DFT-r2SCAN predicts that ordered LaAl$_{0.75}$Ga$_{0.25}$ (space group #12) has a speed of sound (shear waves, polycrystal) of 2.498 km/s and a Debye temperature from elastic wave velocities of 277.4 K. SevenNet-0 (machine-learned potential) predicts that F6 Ga1 Na1 Sr1 (space group #149) has a bulk modulus K of 53 GPa. PET-OMat-S+D3(BJ) (machine-learned potential) gives a (11-20)-oriented surface of As2 B1 Ga1 (space group #156) (t$_{film}$ = 11.0 Å) a surface formation energy of 0.57 J m⁻². PBEsol+DMFT gives Ni3Ge (space group I4/mmm) a max. long-lived d moment (PM state) of 0.127 μB, a maximum equal-time d-shell moment of 0.993 μB and a quasiparticle mass renormalization of 1.486. r2SCAN-L predicts that a $\mathrm{Sn_{Si}}$ center in Si1 W2 (space group #140) (1 out of 8) has a substitution energy E$_{sub}$ of 4.06 eV. DFT-PBEsol predicts that a (010)-oriented surface of Au1 Sb1 Sn1 Te3 (space group #11) (t$_{film}$ = 4.3 Å) has a calculated minimum vertical band gap of 0.715 eV. DFT-r2SCAN gives a neutral $\mathrm{Cu_{i}}$ center in Cl6 K1 Mn1 Sb1 (space group #149) (simulation box of 27 atoms) a maximum host-atom displacement of 1.596 Å. DFT-r2SCAN gives ordered K$_{1.5}$Na$_{0.5}$AuBi (space group #6) a formation energy per atom of -0.49 eV atom⁻¹.